{"formula": "AgGeSeS₂", "sg": "C2/m", "xc": "rVV10", "lattice constant a [Å]": 13.29, "lattice constant b [Å]": 3.640, "lattice constant c [Å]": 9.852, "density [g/cm³]": 4.515, "mean distance to the nearest neighbour [Å]": 2.355, "β of the conventional cell [°]": 92.98}